Calculated properties

Task: estimate the PBEsol Born-Oppenheimer dynamics with relativistic knock-on kinematics result for a recoiling thallium atom in +1%-strained GaAs.
Answer: threshold electron beam energy for displacement damage 485 keV